Simulation summary

copper dialuminide (I4/mmm) | PBE+D3(BJ) | lowest optical phonon at the zone centre (negative if imaginary): 168.5 cm⁻¹